{"formula": "(110) TaVW4 surface", "sg": "P4/mmm", "case": "4.4 Å slab", "xc": "HSE12+SOC", "density of states within about 0.2 eV of the Fermi energy [states/eV per atom]": 0.745}
{"formula": "La2Rh2Zn", "case": "(001)-oriented slab, around 12 Å in thickness, indices relative to the ordered structure's axes", "xc": "optPBE-vdW", "density of states within about 0.2 eV of the Fermi energy [states/eV per atom]": 0.645}
{"formula": "(100) LaZrAs surface", "sg": "P4/nmm", "case": "10.4 Å slab", "xc": "LDA (VWN)", "density of states within about 0.2 eV of the Fermi energy [states/eV per atom]": 1.127}
{"formula": "(11-20) NiAs-type ScTe surface", "case": "14.1 Å slab", "xc": "r2SCAN+SOC", "density of states within about 0.2 eV of the Fermi energy [states/eV per atom]": 0.741}
{"formula": "Mg2IrSi2", "sg": "P4/mbm", "xc": "r2SCAN+SOC", "density of states within about 0.2 eV of the Fermi energy [states/eV per atom]": 0.139}
{"formula": "TaMnPt2", "sg": "I4/mmm", "xc": "HSE03", "density of states within about 0.2 eV of the Fermi energy [states/eV per atom]": 0.442, "spin polarization around the Fermi energy [%]": -44.73, "maximum site-projected spin moment [Bohr magnetons]": 3.895}
{"formula": "ScZrSi", "sg": "P4/nmm", "case": "(100) surface, 12.0 Å film", "xc": "DFT (PBEsol)", "density of states within about 0.2 eV of the Fermi energy [states/eV per atom]": 1.017}
{"formula": "(010) CrCo5 surface", "sg": "Cm", "case": "4.9 Å slab", "xc": "vdW-DF2", "density of states within about 0.2 eV of the Fermi energy [states/eV per atom]": 1.395, "spin polarization around the Fermi energy [%]": -36.49, "maximum site-projected spin moment [Bohr magnetons]": 1.648}
{"formula": "(100) SrMg2InSn surface", "sg": "I4mm", "case": "4.7 Å slab", "xc": "AM05", "density of states within about 0.2 eV of the Fermi energy [states/eV per atom]": 0.463}
{"formula": "(10-10) Ta2AgAl3 surface", "sg": "P6_3/mmc", "case": "4.5 Å slab", "xc": "DFT (PBEsol)", "density of states within about 0.2 eV of the Fermi energy [states/eV per atom]": 1.004}
{"formula": "(10-10) PdCu3 surface", "sg": "P6_3/mmc", "case": "9.0 Å slab", "xc": "DFT (PBEsol)", "density of states within about 0.2 eV of the Fermi energy [states/eV per atom]": 0.297}
{"formula": "NpPt", "sg": "Cmcm", "case": "(010) surface, 20.6 Å film", "xc": "DFT-LDA", "density of states within about 0.2 eV of the Fermi energy [states/eV per atom]": 3.867, "spin polarization around the Fermi energy [%]": 84.08, "maximum site-projected spin moment [Bohr magnetons]": 3.569}